Simulation summary

formula & case & theory & remark & log10 of the surface reaction rate constant in s⁻¹, starting from the adsorbed state, at 300 °C & log10 of the surface reaction rate constant in s⁻¹, starting from the adsorbed state, at 400 °C \\
\hline
hydroxylated α-cristobalite SiO2(101) with 4.9 single silanols per nm² & reaction O-Ni(acac)* + N2H4 → O-Ni(NHNH2)* + Hacac (co-reactant's ligand exchange; following O-H* + Ni(acac)2 → O-Ni(acac)* + Hacac; the grafted Ni is bonded to one O and one OH of the surface), surface supercell of 1.63 nm² & transition-state theory on HSE06-D3(BJ)//r2SCAN+rVV10 & r2SCAN+rVV10 missed its lab check on barriers; a spin crossing wasn't calculated; the products lie above the transition state & 4.2 & 5.6 \\